DFT results

Formula; System; Theory; Hirshfeld stockholder charge of the first reactant's ruthenium atom [e]; Reacting H-Si bond distance in reactant 2 [Å]; MBO of the reacting H–Si bond in reactant 2
gas-phase reaction Ru(chd)(CO)2 + SiH(OSiH3)3 → RuH(Si(OSiH3)3)(chd)(CO)2; "second reactant: a molecular model of a hydride; surface modeled: silica; chd: 1,3-cyclohexadiene"; ωB97X-D3(BJ); 0.30; 1.47; 0.97